Calculated properties

Crystal	Case	Method	Remark	Thermochemical threshold at 0 K [eV]
the gas-phase ion-pair formation e⁻ + Cr(CO)5(N2) → Cr(CO)4(N2)⁻ + CO⁺ + e⁻	-	PBE0-D3(BJ)//ωB97X-D3(BJ)	not checked against measurements	13.70
the gas-phase dissociative ionization e⁻ + MnCp(CO)(OH2) → MnCp(OH2)⁺ + CO + 2 e⁻	-	ωB97M-V//ωB97X-D3(BJ)	not checked against measurements; a ground state's spin is unsure	5.89
gas-phase dissociative ionization e⁻ + Sc(NHMe)3 → Sc(NHMe)2⁺ + NHMe + 2 e⁻	-	PBE0-D3(BJ)//ωB97X-D3(BJ)	not checked against measurements	9.32
gas-phase dissociative electron attachment e⁻ + AsH(NEtMe)2 → AsH(NEtMe)⁻ + NEtMe	-	ωB97M-V//ωB97X-D3(BJ)	not checked against measurements	1.32
the gas-phase dissociative electron attachment e⁻ + As(NH2)(OtBu)2 → As(NH2)(OtBu) + OtBu⁻	-	B2GP-PLYP-D3(BJ)//ωB97X-D3(BJ)	not checked against measurements	1.50
MoCl4(py)⁺/Cl⁻ ion pair formed from gas-phase MoCl5(py) by electron impact, e⁻ + MoCl5(py) → MoCl4(py)⁺ + Cl⁻ + e⁻	py: pyridine	B2GP-PLYP-D3(BJ)//ωB97X-D3(BJ)	not checked against measurements	6.31
gas-phase dissociative ionization e⁻ + In(NH2)(NHtBu)2 → In(NHtBu)2 + NH2⁺ + 2 e⁻	-	ωB97M-V//ωB97X-D3(BJ)	not checked against measurements	14.20
the gas-phase dissociative ionization e⁻ + Te(NH2)(OtBu) → Te(NH2)⁺ + OtBu + 2 e⁻	-	B2GP-PLYP-D3(BJ)//ωB97X-D3(BJ)	not checked against measurements; a ground state's spin is unsure	10.52
gas-phase dissociative ionization e⁻ + CoH(iPr-amd) → Co(iPr-amd) + H⁺ + 2 e⁻	iPr-amd: N,N'-diisopropylacetamidinato	PBE0-D3(BJ)//ωB97X-D3(BJ)	not checked against measurements	16.70
the gas-phase dissociative ionization e⁻ + YEt2(OH) → YEt(OH)⁺ (rearranged) + C2H5 + 2 e⁻	-	PBE0-D3(BJ)//ωB97X-D3(BJ)	not checked against measurements	7.88
gas-phase dissociative ionization e⁻ + GeMe3(NiPr2) → GeMe2(NiPr2) + CH3⁺ + 2 e⁻	-	r2SCAN-D4//ωB97X-D3(BJ)	not checked against measurements	13.09
gas-phase ion-pair formation e⁻ + La(NEtMe)2(OH) → La(NEtMe)2⁺ (rearranged) + OH⁻ + e⁻	-	r2SCAN-D4//ωB97X-D3(BJ)	not checked against measurements	7.93
the gas-phase ion-pair formation e⁻ + YCl3(thf) → YCl2(thf)⁺ + Cl⁻ + e⁻	thf: tetrahydrofuran	B2GP-PLYP-D3(BJ)//ωB97X-D3(BJ)	not checked against measurements	7.42
gas-phase dissociative ionization e⁻ + MgCp(SiMe3) → MgCp + SiMe3⁺ + 2 e⁻	-	r2SCAN-D4//ωB97X-D3(BJ)	not checked against measurements	8.51
gas-phase dissociative electron attachment e⁻ + MgCl(NEtMe) → Mg(NEtMe) + Cl⁻	-	r2SCAN-D4//ωB97X-D3(BJ)	not checked against measurements	1.25
gas-phase dissociative electron attachment e⁻ + MgCp(OtBu) → MgCp + OtBu⁻	-	r2SCAN-D4//ωB97X-D3(BJ)	not checked against measurements	2.21
the gas-phase dissociative ionization e⁻ + SbCl2(OSiMe3) → SbCl2 + OSiMe3⁺ (rearranged) + 2 e⁻	-	r2SCAN-D4//ωB97X-D3(BJ)	not checked against measurements	9.82
the gas-phase dissociative electron attachment e⁻ + CoCp(C2H4) → Co(C2H4) + Cp⁻	-	CCSD(T)//ωB97X-D3(BJ)	not checked against measurements; spin-contaminated; a ground state's spin is unsure	2.50
gas-phase dissociative ionization e⁻ + Hf(NMe2)3 → Hf(NMe2)2 + NMe2⁺ (rearranged) + 2 e⁻	-	r2SCAN-D4//ωB97X-D3(BJ)	not checked against measurements	9.91
gas-phase ion-pair formation e⁻ + CrO2H(OiPr) → CrO2(OiPr)⁺ (rearranged) + H⁻ + e⁻	-	CCSD(T)//ωB97X-D3(BJ)	not checked against measurements; some of this molecule's thresholds have a large triples correction	9.83
the gas-phase dissociative ionization e⁻ + CoCp(SMe2) → Co(SMe2) + Cp⁺ + 2 e⁻	-	ωB97M-V//ωB97X-D3(BJ)	not checked against measurements; a ground state's spin is unsure	12.05
gas-phase ion-pair formation e⁻ + PH(NEtMe)2 → PH(NEtMe)⁻ + NEtMe⁺ (rearranged) + e⁻	-	r2SCAN-D4//ωB97X-D3(BJ)	not checked against measurements	7.22
gas-phase ion-pair formation e⁻ + CoCp(thf) → Co(thf)⁺ + Cp⁻ + e⁻	thf: tetrahydrofuran	PBE0-D3(BJ)//ωB97X-D3(BJ)	not checked against measurements	7.37
gas-phase dissociative ionization e⁻ + SnMe2(tBu) → SnMe2 + tBu⁺ + 2 e⁻	-	CCSD(T)//ωB97X-D3(BJ)	not checked against measurements	8.17
gas-phase dissociative ionization e⁻ + Si(CH2SiMe3)Cl3 → SiCl3 + CH2SiMe3⁺ (rearranged) + 2 e⁻	-	CCSD(T)//ωB97X-D3(BJ)	not checked against measurements	10.62
gas-phase dissociative ionization e⁻ + Hf(NH2)3(NMe2) → Hf(NH2)3 + NMe2⁺ (rearranged) + 2 e⁻	-	CCSD(T)//ωB97X-D3(BJ)	not checked against measurements	9.82
gas-phase ion-pair formation e⁻ + Cu(acac)(py) → Cu(py)⁺ + acac⁻ + e⁻	acac: acetylacetonato, py: pyridine	B2GP-PLYP-D3(BJ)//ωB97X-D3(BJ)	not checked against measurements	6.89
the gas-phase dissociative electron attachment e⁻ + ScCl2(NHtBu) → ScCl2⁻ + NHtBu	-	r2SCAN-D4//ωB97X-D3(BJ)	not checked against measurements	2.68
gas-phase dissociative ionization e⁻ + SbCl3(OMe2) → SbCl2(OMe2)⁺ + Cl + 2 e⁻	-	B2GP-PLYP-D3(BJ)//ωB97X-D3(BJ)	not checked against measurements	10.00
gas-phase ion-pair formation e⁻ + In(OH)(Me-amd)2 → In(OH)(Me-amd)⁺ + Me-amd⁻ + e⁻	Me-amd: N,N'-dimethylacetamidinato	PBE0-D3(BJ)//ωB97X-D3(BJ)	not checked against measurements	7.69
gas-phase ion-pair formation e⁻ + Se(SMe)2 → Se(SMe)⁻ + SMe⁺ (rearranged) + e⁻	-	ωB97M-V//ωB97X-D3(BJ)	not checked against measurements	8.15
the gas-phase dissociative electron attachment e⁻ + PCl2(NiPr2) → PCl2⁻ + NiPr2	-	r2SCAN-D4//ωB97X-D3(BJ)	not checked against measurements	1.34